DFT results

formula	system	functional	remark	result
Si0.5Ge0.5(100) with Si–Ge dimers each carrying OH on the Si and H on the Ge, the OH alternating sides along the row	reaction Ru(tmm)(CO)3 → Ru(tmm)(CO)2* + CO (Ru(tmm)(CO)3 = tricarbonyl(trimethylenemethane)ruthenium) at a full inhibitor layer of (dimethylamino)trimethylsilane (bound by SiMe3(NMe2) + H* → SiC3H9* + C2H7N; 3.3 per nm²), supercell area 1.22 nm², p_gas = 10 Pa	transition-state theory on HSE06-D3(BJ)//r²SCAN+rVV10	not checked against measurements; from a constrained structure, not a true saddle; one random arrangement of the alloy; the final products' energy is unknown; with estimated vibrations	log10 of the net rate per site in s⁻¹ at 150 °C, for this reaction in the absence of competing ones -72.2; log10 of the net rate per site in s⁻¹ at 250 °C, for this reaction in the absence of competing ones -58.7; log10 of the net rate per site in s⁻¹ at 350 °C, for this reaction in the absence of competing ones -49.5
clean TiN(100)	reaction [C6H6N]* + ZrCp(NMe2)3 → NMe2* + [C6H6N]Zr(C5H5)(NMe2)2 (ZrCp(NMe2)3 = (cyclopentadienyl)tris(dimethylamido)zirconium) at a full inhibitor layer of aniline (bound by aniline → C6H6N* + ½ H2; 4.5 per nm²), cell footprint 1.78 nm²	optB88-vdW//r²SCAN+rVV10	not checked against measurements; from a constrained structure, not a true saddle; its electronic state is in doubt	activation energy E_a referenced to the adsorbed state 5.76 eV
(100)-oriented Si substrate (2×1, every dimer atom bonded to one H) relative to an amorphous SiO2 substrate (4.1 OH/nm²)	initial uptake of bis(acetylacetonato)dicarbonylruthenium with no inhibitor, precursor pressure of 10 Pa	transition-state theory on rev-vdW-DF2//r²SCAN+rVV10 (no better than guessing on published processes)	this method missed its lab check on sticking probabilities; first steps on ideal surfaces, not a film's selectivity; one patch of a glass that a learned potential made; the limits are for a further step that takes 1 s or no time; the slab has a lower form; this approach missed its lab check on selectivity; uptake on H-terminated Si may be too low; uptake on SiO2 is rough	lower bound on log10 of the uptake rate on hydrogen-terminated silicon relative to SiO2 at 150 °C -11.0; upper bound on log₁₀[r_uptake(H-terminated Si)/r_uptake(SiO2)] at T = 150 °C -5.1
native cobalt oxide, modelled as wurtzite CoO(0001) with 5.7 bridging OH/nm²	reaction Ru(tmm)(CO)3 → Ru(tmm)(CO)2* + CO (Ru(tmm)(CO)3 = tricarbonyl(trimethylenemethane)ruthenium) at a full inhibitor layer of 3-hexyne (bound by hexyne + H* → C6H11*; 2.8 per nm²), less one molecule per cell,, cell footprint 1.40 nm²	HSE06-D3(BJ)//r²SCAN+rVV10	not checked against measurements; an unconfirmed saddle	saddle-point energy relative to the isolated reactants 1.61 eV; activation energy E_a referenced to the adsorbed state 2.28 eV; change in transition-state energy on inhibition, inhibited minus uninhibited, most favourable site on each surface 0.42 eV
amorphous Si3N4 surface with 4.3 NH2 nm⁻² and 4.3 NH nm⁻²	bis(ethylcyclopentadienyl)ruthenium adsorbed on a full inhibitor layer of pinacolborane (bound by HBpin + H* → BC6H12O2* + H2; 1.7 per nm²), supercell area 1.16 nm², p_gas = 10 Pa	transition-state theory on r²SCAN+rVV10	not checked against measurements; one patch of a glass that a learned potential made; the slab has a lower form; with estimated vibrations	log₁₀ of the equilibrium fractional surface coverage of the undissociated molecule at 250 °C, reactions excluded -8.1
2×1 reconstruction of Si(100) with one NH2 and one H coadsorbed on each dimer and NH2 at the same end of every dimer in a row	reaction Si-H* + RuO4 → Si-(RuO4·H)*, supercell area 1.18 nm², p_gas = 10 Pa	transition-state theory on HSE06-D3(BJ)//r²SCAN+rVV10	r2SCAN+rVV10 missed its lab check on sticking probabilities; a lower path may exist; a lower, reacted state exists; an electron probably moves on adsorption; its electronic state is in doubt	log10 of the net rate per site in s⁻¹ at 150 °C, for this reaction in the absence of competing ones 4.3; log10 of the net rate per site in s⁻¹ at 250 °C, for this reaction in the absence of competing ones 4.2; log10 of the net rate per site in s⁻¹ at 350 °C, for this reaction in the absence of competing ones 4.1; log10 of the net rate per site in s⁻¹ at 450 °C, for this reaction in the absence of competing ones 4.0
a-Al2O3 with an OH site density of 7.2 sites/nm²	reaction MoF6 → MoF5* + F* at a full inhibitor layer of (dimethylamino)trimethylsilane (bound by SiMe3(NMe2) + H* → SiC3H9* + C2H7N; 2.7 per nm²), cell footprint 1.11 nm²	r²SCAN+rVV10	not checked against measurements; one patch of a glass that a learned potential made; the slab has a lower form	change in transition-state energy on inhibition, inhibited minus uninhibited, most favourable site on each surface 2.65 eV
amorphous HfO2 with 6.7 OH per nm²	reaction Hf(NMe2)4 → HfC8H24N4(H)* (in which the surface's O-H bond parts, with what it took from the surface in brackets; Hf(NMe2)4 = tetrakis(dimethylamido)hafnium) at a full inhibitor layer of HCOOH (bound by HCOOH + OH* → CHO2* + H2O; 6.7 per nm²), less one molecule per cell,, 1.19 nm² cell, gas at 10 Pa	transition-state theory on ωB97M-V//r²SCAN+rVV10	not checked against measurements; an unconfirmed saddle; one patch of a glass that a learned potential made; the product can fall back, so it assumes a further step that takes 1 s; with estimated vibrations	log10 of the net rate per site in s⁻¹ at 150 °C, for this reaction in the absence of competing ones -10.1; log10 of the net rate per site in s⁻¹ at 250 °C, for this reaction in the absence of competing ones -12.1; log10 of the net rate per site in s⁻¹ at 350 °C, for this reaction in the absence of competing ones -13.5
clean (110) facet of Mo	Si(NCO)4 adsorbed on a full inhibitor layer of aniline (bound by aniline → C6H6N* + ½ H2; 2.6 per nm²), cell footprint 1.54 nm²	rev-vdW-DF2//r²SCAN+rVV10	not checked against measurements	E_ads of the molecule (negative = bound) -0.65 eV
(2×1)-O/W(110) with 1/2 ML of O at 3-fold sites	HfCl4 adsorbed on a full inhibitor layer of aniline (bound by aniline → C6H6N* + ½ H2; 3.5 per nm²), cell footprint 1.70 nm²	transition-state theory on r²SCAN+rVV10	not checked against measurements; with estimated vibrations	common logarithm of k_des in s⁻¹ for the molecularly adsorbed species leaving intact at 150 °C 12.4
bare Ru(0001)	reaction HfI4 → HfI3* + I* at a full inhibitor layer of ethanol (bound by EtOH → C2H5O* + ½ H2; 5.7 per nm²), 1.57 nm² cell, gas at 10 Pa	transition-state theory on r²SCAN+rVV10	not checked against measurements; an inhibitor lifts off the surface, over an unknown barrier; from a constrained structure, not a true saddle; includes a rearrangement of the surface; other bonds change too; the inhibitors move aside, over an unknown barrier; the top may be a constrained point on the way into the layer; with estimated vibrations	log₁₀ of the Arrhenius prefactor for the surface reaction starting from the adsorbed state, in s⁻¹, at 250 °C 12.7
bare Co(0001)	reaction Ru(acac)2(CO)2 → C12H13O6Ru* + H* (by C-H scission; Ru(acac)2(CO)2 = bis(acetylacetonato)dicarbonylruthenium), 1.47 nm² cell	RPBE//r²SCAN+rVV10	r2SCAN+rVV10 missed its lab check on barriers; a higher saddle may lie on the way; an unconfirmed saddle; crowded by its periodic images; the adsorbed molecule has a nearly broken bond	activation energy E_a referenced to the adsorbed state 0.25 eV
amorphous RuO2 film on Ru(0001) bearing 3.8 OH/nm² (model of the native oxide on Ru)	reaction Mo(NMe2)4 → C8H23MoN4* + H* (by C-H scission; Mo(NMe2)4 = tetrakis(dimethylamido)molybdenum), supercell area 1.57 nm², p_gas = 10 Pa	transition-state theory on rev-vdW-DF2//r²SCAN+rVV10	this method missed its lab check on sticking probabilities; a structure isn't fully relaxed; includes a change of the surface's moments; includes a rearrangement of the surface; its electronic state is in doubt; one patch of a glass that a learned potential made; the product can fall back, so it assumes a further step that takes 1 s; with estimated vibrations	log10 of the net rate per site in s⁻¹ at 150 °C, for this reaction in the absence of competing ones -5.6; log10 of the net rate per site in s⁻¹ at 250 °C, for this reaction in the absence of competing ones -4.5; log10 of the net rate per site in s⁻¹ at 350 °C, for this reaction in the absence of competing ones -3.8; log10 of the net rate per site in s⁻¹ at 450 °C, for this reaction in the absence of competing ones -3.3
Ge(100)-(2×1):H with one H per dimer atom	reaction Ge-H* + HfCl4 → Ge-Cl* + HfHCl3, supercell area 1.28 nm², p_gas = 10 Pa	transition-state theory on optB88-vdW//r²SCAN+rVV10	r2SCAN+rVV10 missed its lab check on sticking probabilities	k_B T² d ln k/dT for the reaction from the adsorbed state at 250 °C 1.09 eV; log10 of the forward rate constant from the adsorbed state (s⁻¹) at 250 °C 1.7; decadic logarithm of the reverse reaction rate constant, k in s⁻¹, at 250 °C 11.7; log10 of the reaction probability at 250 °C -10.4
clean (111) facet of Cu	reaction Ru(PhEt)(Et-chd) → Ru(Et-chd)* + PhEt* (Ru(PhEt)(Et-chd) = (1-ethyl-1,4-cyclohexadiene)(ethylbenzene)ruthenium) at a full inhibitor layer of acetylacetone (enol) (bound by Hacac → C5H7O2* + ½ H2; 2.7 per nm²), less one molecule per cell,, supercell area 1.48 nm², p_gas = 10 Pa	transition-state theory on r²SCAN+rVV10	not checked against measurements; from a constrained structure, not a true saddle; the inhibitors move aside, over an unknown barrier; with estimated vibrations	k_B T² d ln k/dT for the reaction from the adsorbed state at 250 °C 0.32 eV; log₁₀ of the Arrhenius prefactor for the surface reaction starting from the adsorbed state, in s⁻¹, at 250 °C 14.0; log10 of the forward rate constant from the adsorbed state (s⁻¹) at 250 °C 11.0; decadic logarithm of the reverse reaction rate constant, k in s⁻¹, at 250 °C 10.5; log10 of the site-normalized forward reaction rate in s⁻¹ at 250 °C, treating the reaction as irreversible 4.1
bare Pt(111)	reaction C2H3O2* + H2 → AcOH + H* at a full inhibitor layer of acetic acid (bound by AcOH → C2H3O2* + ½ H2; 7.2 per nm²), 1.67 nm² cell	rev-vdW-DF2//r²SCAN+rVV10	r2SCAN+rVV10 missed its lab check on layers' densities and losses	saddle-point energy relative to the isolated reactants 0.25 eV; largest E_a from a path minimum 0.28 eV; reaction energy before product desorption, relative to the separated reactants -0.54 eV; ΔE_r for non-interacting reactants going to non-interacting products -0.09 eV; desorption energy of the gaseous by-product 0.45 eV
bare Rh(111)	reaction Ru(EtCp)2 → C14H17Ru* + H* (by C-H scission; Ru(EtCp)2 = bis(ethylcyclopentadienyl)ruthenium) at a full inhibitor layer of aniline (bound by aniline → C6H6N* + ½ H2; 3.0 per nm²), less one molecule per cell,, 0.99 nm² cell	optB88-vdW//r²SCAN+rVV10	not checked against measurements; its electronic state is in doubt; r2SCAN+rVV10's magnetism here may be an artefact	saddle-point energy relative to the isolated reactants -0.64 eV; activation energy E_a referenced to the adsorbed state 0.59 eV; change in transition-state energy on inhibition, inhibited minus uninhibited, most favourable site on each surface 0.73 eV; reaction energy before product desorption, relative to the separated reactants -1.13 eV
α-cristobalite SiO2(101) with 4.9 Cl per nm²	reaction MoOCl4 → MoOCl4* (with its Mo=O added across a bond of the surface's Si, which opens), 1.63 nm² cell, gas at 10 Pa	transition-state theory on ωB97M-V//r²SCAN+rVV10	r2SCAN+rVV10 missed its lab check on sticking probabilities; the product can fall back, so it assumes a further step that takes 1 s; with estimated vibrations	log10 of the net rate per site in s⁻¹ at 150 °C, for this reaction in the absence of competing ones -36.2; log10 of the net rate per site in s⁻¹ at 250 °C, for this reaction in the absence of competing ones -31.9; log10 of the net rate per site in s⁻¹ at 350 °C, for this reaction in the absence of competing ones -29.0; log10 of the net rate per site in s⁻¹ at 450 °C, for this reaction in the absence of competing ones -26.9
bare cubic TaN(100), distorted	reaction Ru(EtCp)(NC4H4) → Ru(NC4H4)* + EtCp* (Ru(EtCp)(NC4H4) = (ethylcyclopentadienyl)(pyrrolyl)ruthenium), 1.54 nm² cell	r²SCAN+rVV10	this method missed its lab check on barriers; a higher saddle may lie on the way; a structure isn't fully relaxed; crowded by its periodic images; its electronic state is in doubt; the ideal slab's distortion is peculiar to this cell	saddle-point energy relative to the isolated reactants -1.92 eV
hydroxylated monoclinic ZrO2(-111), with 4.5 bridging OH per nm², carrying the product of O-H* + Ru(dmpd)2 → O-Ru(dmpd)* + Hdmpd	reaction Ru(dmpd)* + H2 → RuH* + Hdmpd, 1.33 nm² cell	rev-vdW-DF2//r²SCAN+rVV10	not checked against measurements; the precursor's own reaction is doubtful	saddle-point energy relative to the isolated reactants 0.50 eV; reaction energy before product desorption, relative to the separated reactants 0.19 eV; annealed-surface reaction energy, separated reactants to separated products 2.87 eV
amorphous MoO3 with 4.1 OH per nm² (a model of molybdenum's native oxide)	bis(ethylcyclopentadienyl)ruthenium adsorbed on a full inhibitor layer of bis(dimethylamino)dimethylsilane (bound by SiMe2(NMe2)2 + H* → SiC4H12N* + C2H7N; 2.0 per nm²), less one molecule per cell,, 1.46 nm² cell, gas at 10 Pa	transition-state theory on HSE06-D3(BJ)//r²SCAN+rVV10	not checked against measurements; one patch of a glass that a learned potential made; the adsorbed precursor is ionized, so this holds only at about one per cell; with estimated vibrations	log₁₀ of the equilibrium fractional surface coverage of the undissociated molecule at 250 °C, reactions excluded -6.7
model native oxide of W: a-WO3, 4.1 OH nm⁻²	reaction C4H10O3P* + H2O → BuPO3H2 + OH* at a full inhibitor layer of butylphosphonic acid (bound by BuPO3H2 + OH* → PC4H10O3* + H2O; 1.4 per nm²), cell footprint 1.46 nm²	optB88-vdW//r²SCAN+rVV10	r2SCAN+rVV10 missed its lab check on layers' densities and losses; one patch of a glass that a learned potential made	reaction energy before product desorption, relative to the separated reactants -0.04 eV; ΔE_r for non-interacting reactants going to non-interacting products 1.39 eV; desorption energy of the gaseous by-product 1.42 eV
bare TiSi2 (C54) (001)	reaction C2H5O* → C2H4 + OH* at a full inhibitor layer of ethanol (bound by EtOH → C2H5O* + H*; 5.1 per nm²), cell footprint 1.57 nm²	rev-vdW-DF2//r²SCAN+rVV10	r2SCAN+rVV10 missed its lab check on layers' densities and losses; the slab has a lower form	ΔE_rxn (adsorbed products) 0.82 eV; energy change of reaction, with the gaseous product released from the surface 1.17 eV; desorption energy of the gaseous by-product 0.35 eV
hydroxylated hexagonal La2O3(0001), with 10.0 OH per nm²	reaction [C6H6N]* + HfCl4 → Cl* + [C6H6N]HfCl3 at a full inhibitor layer of aniline (bound by aniline + OH* → C6H6N* + H2O; 3.3 per nm²), less one molecule per cell,, 1.20 nm² cell	optB88-vdW//r²SCAN+rVV10	not checked against measurements; the slab has a lower form; the surface has many forms, and lower ones may exist	ΔE_r for non-interacting reactants going to non-interacting products -0.33 eV